{"formula": "half-Heusler VCoSb", "case": "vanadium-site W (W_{V}), 1 in 8", "xc": "MACE-MPA-0 (machine-learned potential)", "substitution energy [eV]": 1.46}
{"formula": "Pb2SeTe", "sg": "R-3m", "case": "Al substituting for Pb, 1 in 14", "xc": "MACE-MPA-0 (machine-learned potential)", "substitution energy [eV]": 0.34}
{"formula": "Ti2Ru2IrRhAl2", "sg": "I4mm, tetragonal", "case": "Ir-site Ni (NiIr), 1 in 4", "xc": "BLYP", "remark": "doubtful: it includes the strain energy of another functional's geometry", "substitution energy [eV]": 1.19}
{"formula": "InGa2Al2As5", "sg": "Imm2, orthorhombic", "case": "Ga-site Fe (FeGa) (site 2 of 2), 1 in 6", "xc": "PET-OMat-S (machine-learned potential)", "substitution energy [eV]": 1.76}
{"formula": "orthorhombic BaTiO3", "case": "Ba-site Pb (PbBa), 1 in 8", "xc": "PBE", "remark": "doubtful: it includes the strain energy of another functional's geometry", "substitution energy [eV]": 3.92}
{"formula": "AuCu3Sn4", "sg": "P2/m", "case": "Bi substituting for Sn (next to 2 Au and 4 Cu), 1 in 16", "xc": "r²SCAN", "remark": "doubtful: it includes the strain energy of another functional's geometry", "substitution energy [eV]": 0.38}
{"formula": "Ba2Zr7O16", "sg": "R-3", "case": "Ta substituting for Zr (6-fold site), 1 in 7", "xc": "TPSS", "remark": "doubtful: it includes the strain energy of another functional's geometry", "substitution energy [eV]": 2.70}
{"formula": "Si2N2O", "sg": "Cmc21", "case": "B substituting for Si, 1 in 12", "xc": "PBEsol", "substitution energy [eV]": 3.04}
{"formula": "ilmenite-type LiAsO3", "case": "As-site Bi (BiAs), 1 in 8", "xc": "r²SCAN", "remark": "doubtful: it includes the strain energy of another functional's geometry", "substitution energy [eV]": 2.49}
{"formula": "MoTaS3Se", "sg": "P3m1, trigonal", "case": "Se-site As (AsSe), 1 in 4", "xc": "optB88-vdW", "remark": "doubtful: it includes the strain energy of another functional's geometry", "substitution energy [eV]": 1.51}
{"formula": "RuAl", "sg": "P4/mmm, tetragonal", "case": "Ru-site Au (AuRu), under +3% of biaxial strain in the (001) plane, 1 in 16", "xc": "PBEsol", "substitution energy [eV]": -0.40}
{"formula": "Al4P3As", "sg": "Amm2, orthorhombic", "case": "Al-site Sn (SnAl) (next to 1 As and 3 P), 1 in 16", "xc": "PET-OMAD-S (machine-learned potential)", "substitution energy [eV]": 1.05}
{"formula": "1T-NiTe2", "sg": "P-3m1, trigonal", "case": "Ni-site Mn (MnNi), 1 in 9", "xc": "BLYP", "remark": "doubtful: it includes the strain energy of another functional's geometry", "substitution energy [eV]": -0.21}
{"formula": "TiTaGe2Si2", "sg": "C2, monoclinic", "case": "Ta-site Nb (NbTa), 1 in 6", "xc": "PBEsol", "substitution energy [eV]": -0.32}
{"formula": "Zr4C3N", "sg": "R-3m, rhombohedral", "case": "N-site S (SN), 1 in 4", "xc": "PBE", "substitution energy [eV]": 1.36}
{"formula": "Ge3Si7", "sg": "R3m, rhombohedral", "case": "Ge-site Al (AlGe) (site 2 of 3), 1 in 9", "xc": "PBEsol", "remark": "doubtful: it includes the strain energy of another functional's geometry", "substitution energy [eV]": 0.87}
{"formula": "PbSnSTe", "sg": "R3m, rhombohedral", "case": "Te-site As (AsTe), 1 in 7", "xc": "MACE-MPA-0 (machine-learned potential)", "substitution energy [eV]": 0.84}
{"formula": "Ti3Nb2N5", "sg": "C2/m", "case": "O substituting for N (site 3 of 3), 1 in 15", "xc": "vdW-DF-cx", "remark": "doubtful: it includes the strain energy of another functional's geometry", "substitution energy [eV]": -1.24}
{"formula": "ScInGa2O6", "sg": "R3", "case": "Hg substituting for In, 1 in 4", "xc": "vdW-DF2", "remark": "doubtful: it includes the strain energy of another functional's geometry", "substitution energy [eV]": 3.95}
{"formula": "Ti3Pd5", "sg": "P4/mmm, tetragonal", "case": "Ti-site Mg (MgTi) (next to 10 Pd and 4 Ti), 1 in 12", "xc": "PBE", "remark": "doubtful: it includes the strain energy of another functional's geometry", "substitution energy [eV]": 0.61}
{"formula": "NbNi3", "sg": "Pmmn", "case": "Mo substituting for Nb, 1 in 8", "xc": "MACE-MPA-0 (machine-learned potential)", "substitution energy [eV]": 0.82}
{"formula": "TiZrN2", "sg": "R-3m, rhombohedral", "case": "N-site P (PN), 1 in 14", "xc": "SevenNet-l3i5 (machine-learned potential)", "substitution energy [eV]": 2.31}
{"formula": "α-ThSi2-type LaSi2", "sg": "I41/amd, tetragonal", "case": "Si-site In (InSi), 1 in 20", "xc": "PET-OMAD-S (machine-learned potential)", "substitution energy [eV]": 0.32}
{"formula": "La2AgCuSi2", "sg": "P-6m2, hexagonal", "case": "Ag-site Cd (CdAg), 1 in 4", "xc": "PET-OMat-S (machine-learned potential)", "substitution energy [eV]": 0.19}